Computed values

| Compound | Symmetry | System | Functional | Surface energy σ [J/m^2] |
|---|---|---|---|---|
| (010)-oriented La₃RuSn surface | P2₁/m | 7.2-Å-thick slab | MACE-MPA-0 (machine-learned potential) | 0.9 |
| (010)-oriented BaAu₂SnS₄ surface | I222 | 11.5-Å-thick slab | r2SCAN | 0.2 |